compound & space group & system & theory & remark & theoretical E$_{gap}$ [eV] \\
\hline
trigonal GeZnO$_2$ & P3m1, #156 & - & GGA-PBEsol & doubtful & 0.19 \\
orthorhombic HfNbVIrO$_8$ & Pmmm, #47 & - & GGA-PBE & - & 0.00 \\
cubic CaSO$_4$ & F-43m, #216 & - & HSE & - & 6.63 \\
triclinic Hg$_2$MgZn$_3$Se$_6$ & P1, #1 & P1 atomic arrangement with 50% mixed pairs & r²SCAN & - & 1.08 \\
Ba2AlTaO6 & P4/mmm & - & HSE06@PBE & - & 2.75 \\
hexagonal CoBC & P-6m2, #187 & external pressure of 3 GPa & GGA-PBEsol & - & 0.00 \\
orthorhombic ordered CaMg$_{1.75}$Zn$_{0.25}$ & Amm2, #38 & - & GGA-PBEsol & - & 0.00 \\
orthorhombic ordered Sn$_{1.5}$Ge$_{0.5}$C & Imm2, #44 & - & rev-vdW-DF2 & - & 0.00 \\
Pt$_4$Tl$_2$Bi$_3$I$_3$ & - & nanosheet & HSE06@PBE & - & 1.76 \\
rhombohedral K$_2$BiSbO$_6$ & R3, #146 & (10-10)-plane biaxial strain: -1.5% & PBE0@PBE & - & 3.61 \\
tetragonal BaPbHf$_2$O$_6$ & P4/mmm, #123 & (001)-plane biaxial strain: -0.8% & r2SCAN+SOC & - & 3.11 \\
Ga5Al3N8 & P3m1 & +1% uniaxial strain along [1-100] & PBEsol+D3(BJ) & - & 2.47 \\